According to PET-OMAD-S (machine-learned potential), AuCuGe$_4$P$_4$ (P2/c, No. 13) has a highest Γ-point phonon frequency of the simulation cell of 378.3 cm-1.